## carbon (C) in Fd3̄m, Re on a lattice site (ReC), in the q = -1 charge state
r2SCAN meta-GGA results
interatomic separation r(Re-C) for the 4 C atoms closest to Re: 1.84 Å
Re–C bond-stretching force constant (4 nearest C neighbours): 35.2 eV/Å²